At the DFT-PBEsol level, NbTaTi₂B₈ [Pmmm, orthorhombic] shows an electronic density of states near the Fermi level (within about 0.4 eV) of 0.240 states/eV per atom.
According to DFT-PBE, Zn substituting for Ni in MgLa2Ni2 [P4/mbm] (12.5% Zn) has an electronic density of states near the Fermi level (within about 0.4 eV) of 0.797 states/eV per atom.
At the DFT-PBEsol level, a neutral Si vacancy (site 3 of 4) in ZrTiSi4 [Amm2] (54-atom cell) shows an electronic density of states near the Fermi level (within about 0.4 eV) of 0.271 states/eV per atom.
According to DFT-r2SCAN, Ru3Ir [P-3m1] has an electronic density of states near the Fermi level (within about 0.4 eV) of 0.829 states/eV per atom.
According to DFT-r2SCAN, Ag₄CsSe₃ [P4/mmm, tetragonal] has an electronic density of states near the Fermi level (within about 0.4 eV) of 0.425 states/eV per atom.
At the PW91 level, neutral V_Cd (site 1 of 3) in ordered Mg₀.₅Cd₀.₅ [P3m1, trigonal] (24-atom cell) shows an electronic density of states near the Fermi level (within about 0.4 eV) of 0.402 states/eV per atom.
According to DFT-PBE, P_N in ZrN (zirconium(III) nitride) [P6₃/mmc, hexagonal] (5.56% P) (remark: doubtful: the k-mesh, or the interpolation on it, may be too coarse) has an electronic density of states near the Fermi level (within about 0.4 eV) of 0.382 states/eV per atom.
At the DFT-PBE level, Hf substituting for Ti (site 2 of 2) in WTi3C4 [R-3m] (1 in 12) shows an electronic density of states near the Fermi level (within about 0.4 eV) of 0.284 states/eV per atom.
At the AM05 level, GaAlCO [P3m1] shows an electronic density of states near the Fermi level (within about 0.4 eV) of 0.065 states/eV per atom.
According to DFT-PBEsol, ordered Sn₀.₅Ge₀.₂₅Si₀.₂₅ [R3m, rhombohedral] has an electronic density of states near the Fermi level (within about 0.4 eV) of 0.203 states/eV per atom.
According to PW91, S_C in Nb₂C (niobium hemicarbide) [P3̄m1, trigonal] (25% S) has an electronic density of states near the Fermi level (within about 0.4 eV) of 0.534 states/eV per atom.
At the optB88-vdW level, Ir₃LaB₂ [P6/mmm, hexagonal] shows an electronic density of states near the Fermi level (within about 0.4 eV) of 0.393 states/eV per atom.